Calculated properties

| Crystal | Space group | Case | Method | Defect's formation energy in mid-gap, under the growth that favours it [eV] | Interstitial's formation energy in mid-gap, from its element [eV] |
|---|---|---|---|---|---|
| Ta3N5 | Cmcm | interstitial Si | the study of a defect (r²SCAN, against HSE06's band edges) | 0.16 | -1.47 |